DFT results

SnSi₅ (space group P3m1, no. 156) | GGA-PBEsol | near-Fermi-level density of states (DOS, window half-width ≈ 0.4 eV): 0.110 states/eV per atom
Sc₄CoZnGa₂ (space group R3̄m, no. 166), neutral antisite gallium on the scandium sublattice (14-fold site), supercell of 32 atoms | r²SCAN+rVV10 | near-Fermi-level density of states (DOS, window half-width ≈ 0.4 eV): 0.450 states/eV per atom | spin polarization around the Fermi energy: -1.32 % | total spin moment ms of the cell: 2.674 μB | highest spin magnetic moment among all atomic sites: 1.709 μB
La₆Rh₂CoPt (space group R3, no. 146), silver at the rhodium position (next to 1 Co and 6 La), 1-in-8 replacement | r²SCAN | near-Fermi-level density of states (DOS, window half-width ≈ 0.4 eV): 0.745 states/eV per atom
LaFeSi₂ (space group P2₁/m, no. 11) | HSE | near-Fermi-level density of states (DOS, window half-width ≈ 0.4 eV): 0.358 states/eV per atom
Zr₄NiSn (space group P4/mcc, no. 124) | LDA | near-Fermi-level density of states (DOS, window half-width ≈ 0.4 eV): 1.236 states/eV per atom
NiPt₂AgCu₄ (space group Pmm2, no. 25) | r²SCAN | near-Fermi-level density of states (DOS, window half-width ≈ 0.4 eV): 0.649 states/eV per atom | G_Hill: 53.39 GPa | E_VRH: 145.8 GPa | ΔE_mix vs. Pmm2 Ni₃AgCu₄ and Pmm2 Pt₃AgCu₄: -12.60 meV per atom | isotropic Poisson ratio (VRH): 0.365 | vL (polycrystal): 4.427 km/s
InNiSn (space group F4̄3m, no. 216), copper at the nickel position, 1-in-8 replacement | GGA-PBEsol | near-Fermi-level density of states (DOS, window half-width ≈ 0.4 eV): 0.375 states/eV per atom
MnAu₁₄Ge (space group Amm2, no. 38), neutral vacancy on the gold sublattice (site 7 of 7), supercell of 32 atoms | GGA-PBEsol | near-Fermi-level density of states (DOS, window half-width ≈ 0.4 eV): 0.379 states/eV per atom | spin polarization around the Fermi energy: -13.01 % | total spin moment ms of the cell: 8.199 μB | highest spin magnetic moment among all atomic sites: 4.074 μB
TaPd₅Al (space group P4/mmm, no. 123) | MS-B86bl | near-Fermi-level density of states (DOS, window half-width ≈ 0.4 eV): 0.440 states/eV per atom
Ir₂Ni₄GaSi (space group P4̄m2, no. 115), indium at the silicon position, 1-in-4 replacement | r²SCAN+rVV10 | near-Fermi-level density of states (DOS, window half-width ≈ 0.4 eV): 0.722 states/eV per atom | spin polarization around the Fermi energy: -49.14 % | total spin moment ms of the cell: 11.03 μB | highest spin magnetic moment among all atomic sites: 0.877 μB
fcc Ir (space group Fm-3m), Co substituting for Ir, 3.7% Co | GGA-PBEsol (remark: doubtful: the k-mesh, or the interpolation on it, may be too coarse) | near-Fermi-level density of states (DOS, window half-width ≈ 0.4 eV): 0.947 states/eV per atom
Hf₄CuGa (space group P4/mcc, no. 124), neutral vacancy on the copper sublattice, supercell of 24 atoms | GGA-PBEsol | near-Fermi-level density of states (DOS, window half-width ≈ 0.4 eV): 1.049 states/eV per atom
Y6SiAs2Se3 (space group C2/m), neutral Se vacancy (site 2 of 2), 36-atom cell | GGA-PBEsol | near-Fermi-level density of states (DOS, window half-width ≈ 0.4 eV): 0.310 states/eV per atom
Ni₂In₃ (space group P3̄m1, no. 164), magnesium at the nickel position, 1-in-12 replacement | optPBE-vdW | near-Fermi-level density of states (DOS, window half-width ≈ 0.4 eV): 0.358 states/eV per atom
Ca₄Al₃Si (space group Pmm2, no. 25) | sX-LDA | near-Fermi-level density of states (DOS, window half-width ≈ 0.4 eV): 0.516 states/eV per atom
TaMnGe (space group P6̄2m, no. 189), tungsten at the tantalum position, 1-in-9 replacement | HSE03 | near-Fermi-level density of states (DOS, window half-width ≈ 0.4 eV): 0.414 states/eV per atom | spin polarization around the Fermi energy: 27.15 % | total spin moment ms of the cell: 29.12 μB | highest spin magnetic moment among all atomic sites: 3.599 μB
L10 VIr, gallium at the iridium position, with 6.25% gallium | HSE | near-Fermi-level density of states (DOS, window half-width ≈ 0.4 eV): 0.560 states/eV per atom
Pd₂CuSn (space group P4/mmm, no. 123) | HSEsol (remark: doubtful: the average over energy may be far from the value at the Fermi level itself, and can even change the other way) | near-Fermi-level density of states (DOS, window half-width ≈ 0.4 eV): 0.304 states/eV per atom
Nb₄VC₂N₃ (space group P3m1, no. 156), iron at the vanadium position, 1-in-4 replacement | vdW-DF3-opt1 | near-Fermi-level density of states (DOS, window half-width ≈ 0.4 eV): 0.399 states/eV per atom
WMo₈Pt₃ (space group P2/m, no. 10), neutral vacancy on the molybdenum sublattice (site 4 of 5), supercell of 24 atoms | HSE | near-Fermi-level density of states (DOS, window half-width ≈ 0.4 eV): 0.690 states/eV per atom
La₂Au₄Al₃Si (space group P4̄m2, no. 115), palladium at the gold position (site 1 of 3), 1-in-16 replacement | HSE | near-Fermi-level density of states (DOS, window half-width ≈ 0.4 eV): 0.410 states/eV per atom
CsTcCl₆ (space group R3̄m, no. 166), barium at the cesium position, 1-in-4 replacement | optPBE-vdW (remark: doubtful: the average over energy may be far from the value at the Fermi level itself, and can even change the other way) | near-Fermi-level density of states (DOS, window half-width ≈ 0.4 eV): 0.906 states/eV per atom
CoAu2CuSn4 (space group P3m1), neutral Sn vacancy (next to 3 Au and 3 Cu), 32-atom cell | HSE | near-Fermi-level density of states (DOS, window half-width ≈ 0.4 eV): 0.405 states/eV per atom
BaSr₃Ca₂Tc₂O₁₂ (space group P4̄, no. 81) | GGA-PBEsol | near-Fermi-level density of states (DOS, window half-width ≈ 0.4 eV): 0.519 states/eV per atom | ΔE_mix vs. I4/m Ba₂CaTcO₆ and I4/m Sr₂CaTcO₆: 5.295 meV per atom